{"compound": "CoSbS (cobalt sulfoantimonide)", "space_group": "No. 198", "system": "neutral v_Co defect, 24-atom cell, from the pure elements", "method": "LAK", "remark": "doubtful: it includes the strain energy of another functional's geometry", "ΔE_f [eV]": 2.12}
{"compound": "Ti2CN", "space_group": "No. 59", "method": "DFT (PBEsol)", "atomic volume [Å³/atom]": 9.6}
{"compound": "(1 1 0) Li4C2PN3 surface", "space_group": "No. 38", "system": "6.0 Å film", "method": "DFT (PBEsol)", "surface energy [J/m²]": 0.16}
{"compound": "TaNb2", "space_group": "Fmmm", "method": "PET-OMat-S (machine-learned potential)", "remark": "without LO-TO splitting", "highest-frequency Γ mode without LO–TO splitting [cm⁻¹]": 163}
{"compound": "GaAl2N3", "system": "(010) thin film, about 14 Å thick ({110} on the underlying cubic axes), with In for the outermost Al", "method": "DFT (PBEsol)", "mean nearest-neighbour (NN) spacing [Å]": 1.922, "geometric thickness (center to center of the outermost atoms) [Å]": 13.05, "d_NN between a substituted site and the rest of the film [Å]": 2.063}
{"compound": "BaS2 (barium disulfide)", "space_group": "No. 63", "system": "(0 0 1) face, 6.0 Å film", "method": "PBE+D3(BJ)", "valence band maximum below the vacuum level [eV]": 3.68}
{"compound": "(11-20) LiAgCl2 surface", "space_group": "No. 160", "system": "4.0 Å film", "method": "HSE06 hybrid DFT", "valence band maximum below the vacuum level [eV]": 7.30}
{"compound": "InGa2Bi3", "space_group": "No. 119", "method": "DFT (PBE)", "remark": "doubtful", "DOS near E_F (about ±0.2 eV) [states/eV per atom]": 0.140}
{"compound": "Hf2Se3S3", "space_group": "Pm", "system": "sheet, 3 layers", "method": "vdW-DF-C09", "remark": "doubtful", "valence band maximum below the vacuum level [eV]": 5.66}
{"compound": "Ti2TaNbC4", "space_group": "No. 160", "system": "neutral Ti_Nb defect, 32-atom cell", "method": "DFT (PBEsol)", "DOS near E_F (about ±0.4 eV) [states/eV per atom]": 0.287}
{"compound": "SnPtS2Te2", "space_group": "P2/m", "system": "Br substituting for Te, 25% Br", "method": "rev-vdW-DF2", "DOS near E_F (about ±0.4 eV) [states/eV per atom]": 0.338}
{"compound": "Zn2SnSiN4", "space_group": "No. 7", "method": "vdW-DF-C09", "calculated maximum bandgap in the neighbourhood of the Fermi energy [eV]": 1.627, "calculated E_LUMO − E_HOMO [eV]": 1.627}